Within PBEsol+DMFT, Cu₃MoN₄ [#31] is found to have a maximum dynamically screened moment of a d shell in the paramagnetic state of 0.029 μB, a largest unscreened (instantaneous) d-shell local moment of 0.534 μB and a quasiparticle mass renormalization of 1.018.
Co₄GaAlSn₂ [#47] was studied in PET-OMat-S (machine-learned potential), where its B0 equals 143 GPa.
Sr2AuP [Fm-3m] was studied in GGA-PBEsol, where its single-crystal elastic constant C44 equals 24.23 GPa, its Poisson's ratio (Voigt–Reuss–Hill average) equals 0.250, its polycrystalline longitudinal elastic wave velocity vl equals 3.734 km/s, its isotropic aggregate VS equals 2.156 km/s and its θD from the mean sound velocity equals 242.5 K.
Within MACE-MPA-0 (machine-learned potential), Ca₃Sc₂O₇ [#139] is found to have a wavenumber of the lowest-lying optical phonon at the Brillouin zone centre (negative if imaginary) of -156.7 cm⁻¹.
Within r²SCAN, K₆O₂S [#162] is found to have a calculated bandgap of 1.2 eV.
Within vdW-DF-cx, Rh₂In₃ [#164] (pressure: 4 GPa) is found to have a volume of 18 A^3/atom.
VPd7 [I4/mmm] was studied in r²SCAN, where its ΔEf equals -0.2 eV per atom.
CaIn₂Bi [#12] was studied in r2SCAN+SOC, where its volume equals 28 A^3/atom.
Within HSE, Sc₄Au₃In [#166] (pressure: 1.5 GPa) is found to have a wavenumber of the lowest-lying optical phonon at the Brillouin zone centre (negative if imaginary) of 22.12 cm⁻¹.
Within rVV10, HfMo3S6Te2 [P3m1] is found to have an average DOS within approximately ±0.4 eV of the Fermi level of 0.214 states/eV per atom, a polycrystalline shear modulus in the Voigt-Reuss-Hill approximation of 25.79 GPa, a Hill-averaged Young's modulus of 66.03 GPa, a single-crystal elastic constant C11 of 153.0 GPa, a single-crystal elastic constant C12 of 50.38 GPa and a single-crystal elastic constant C13 of 13.51 GPa.
LaPtP [P63/mmc] (on the lattice of LaPtAs) was studied in HSE, where its calculated bandgap equals 0.0 eV.
GeSiO4 [C2221] was studied in TASK, where its calculated bandgap equals 6.8 eV.
Sc₂O₂Se [#164] (at the lattice parameters of Sc₂O₂S) was studied in r²SCAN, where its calculated direct band gap equals 2.610 eV.
Within LDA, Ni2Ga2Ge [P-3m1] is found to have an average DOS within approximately ±0.2 eV of the Fermi level of 0.253 states/eV per atom.
Tl₂MnSnS₄ [#121] was studied in r²SCAN (remark: doubtful: the result may have an error that comes from the set-up or the analysis), where its maximum local spin moment equals 4.392 μB.
Within WC, IrAl₅ [#140] is found to have an average DOS within approximately ±0.4 eV of the Fermi level of 0.308 states/eV per atom.
Cu₂MgSnSSe₃ [#8] was studied in HSE, where its calculated direct band gap equals 1.145 eV and its harmonic mean of the directional hole effective masses equals 0.365 m0.
Sr2TeBr2 [R-3m] (+2.25% uniaxial strain along [0001], other dimensions held) was studied in r2SCAN+D3(BJ), where its ΔE vs. the undeformed cell equals 0.994 meV atom⁻¹ and its σ (uniaxial, tension positive) equals 0.359 GPa.
Within MACE-MPA-0 (machine-learned potential), In₅P₃As₂ [#5] is found to have a volume of 28 A^3/atom.
SrRh₂GeP [#107] was studied in HSE, where its ΔEf equals -1.0 eV per atom.
Hf₄CuC₂S [#187] was studied in optB88-vdW, where its calculated bandgap equals 0.0 eV.
Within LDA, AuInSn [Pmn21] is found to have a volume of 23 A^3/atom.
Tl₂HfBr₆ [#12] was studied in PET-MAD-S 1.6 (machine-learned potential), where its volume equals 33 A^3/atom.
Within GGA-PBEsol, zinc-blende BeS [F-43m] (-2% biaxial strain in the (110) plane) (remark: without LO-TO splitting) is found to have a top zone-centre optical mode of 609 cm⁻¹.
Within r²SCAN, NaScPb₂O₆ [#146] is found to have a ΔEf of -1.8 eV per atom.
RuRhPbO₆ [#149] (pressure: 8 GPa) was studied in r²SCAN, where its wavenumber of the lowest-lying optical phonon at the Brillouin zone centre (negative if imaginary) equals 91.05 cm⁻¹.
Within r²SCAN, CdHg4SSe4 [Imm2] is found to have a ΔEf of -0.3 eV per atom.
Within PET-OMat-S (machine-learned potential), Mo₂Pb₃Sb [#42] (at the lattice parameters of Mo₂Sn₃Sb) is found to have a wavenumber of the lowest-lying optical phonon at the Brillouin zone centre (negative if imaginary) of 68.60 cm⁻¹.
Within revM11, Ba₂LaNbO₆ [#87] is found to have a calculated bandgap of 10.2 eV.
Sc₂ZrIn [#123] (biaxial ε∥ = +1%, (001) plane) was studied in r²SCAN (remark: without LO-TO splitting), where its top zone-centre optical mode equals 213 cm⁻¹.
NaSr₂AcTe₂Se₂ [#10] (+2% axial strain in the [010] direction) was studied in r²SCAN, where its volume equals 34 A^3/atom.
Gd₃NiAg₂ [#123] was studied in GGA-PBEsol, where its isotropic aggregate VS equals 1.589 km/s and its θD from the mean sound velocity equals 190.2 K.